First-principles data

With r2SCAN+rVV10, we obtain for a neutral molybdenum vacancy defect (site 5 of 5) in ordered W0.125Mo0.875N [Pmm2, No. 25] (32-atom cell, chemical potentials of the pure elements) a formation energy E_f of 0.06 eV.

With PW91, we obtain for WC-type niobium nitride a DOS near EF (about ±0.2 eV) of 0.115 states/eV per atom.